First-principles data

(010)-oriented MgSn2F6 surface in #14, top layer F, then F and SnF by r2SCAN meta-GGA -> out-of-plane displacement of outer fluorine atoms (positive away from the slab centre) -0.25 angstrom
(010)-oriented Sn5O2(PO4)2 surface in #2, top layer O, then O and 2 Sn by r2SCAN meta-GGA -> out-of-plane displacement of outer oxygen atoms (positive away from the slab centre) -0.31 angstrom
Sm2SCl4 in C2/c, (311) surface, ending in half a plane of Cl over half a plane of Cl and SCl by r2SCAN meta-GGA -> out-of-plane displacement of outer chlorine atoms (positive away from the slab centre) -0.21 angstrom
(31-1)-oriented Y2Mo2C3 surface in #12, top layer Mo, then Y2C3 by r2SCAN meta-GGA -> out-of-plane displacement of outer molybdenum atoms (positive away from the slab centre) -0.28 angstrom
(102)-oriented Sr4Sn3O10 surface in #139, top layer SnO2, then SrO, SrO, SnO2 and SrO by r2SCAN meta-GGA -> out-of-plane displacement of outer tin atoms (positive away from the slab centre) -0.08 angstrom
(11-1)-oriented silver(II,III) oxide surface in #14, top layer O (out of AgO), then Ag (out of AgO) and O by r2SCAN meta-GGA -> out-of-plane displacement of outer oxygen atoms (positive away from the slab centre) -0.22 angstrom
(10-10)-oriented γ-pentaniobium trisilicide surface, top layer Si, then Nb by r2SCAN meta-GGA -> out-of-plane displacement of outer silicon atoms (positive away from the slab centre) -0.02 angstrom
(11-1)-oriented CuC2NH2Br surface in #2, top layer Cu, then NH by r2SCAN+rVV10 -> out-of-plane displacement of outer copper atoms (positive away from the slab centre) -0.70 angstrom
(10-10)-oriented BaPd5 surface in #191, top layer a half-occupied layer of BaPd, then Pd by r2SCAN meta-GGA -> out-of-plane displacement of outer barium atoms (positive away from the slab centre) -0.32 angstrom, out-of-plane displacement of outer palladium atoms (positive away from the slab centre) -0.18 angstrom
(001)-oriented SrPd2Si2 surface in #139, top layer a half-occupied layer of Sr, then Si by r2SCAN meta-GGA -> out-of-plane displacement of outer strontium atoms (positive away from the slab centre) -0.14 angstrom
Sc5SbTe5 in C2/m, (001) surface, ending in half a plane of Te over ScTe by r2SCAN+rVV10 -> out-of-plane displacement of outer tellurium atoms (positive away from the slab centre) 0.06 angstrom
(100)-oriented Eu2In surface in #62, top layer Eu, then Eu by r2SCAN meta-GGA -> out-of-plane displacement of outer europium atoms (positive away from the slab centre) -0.03 angstrom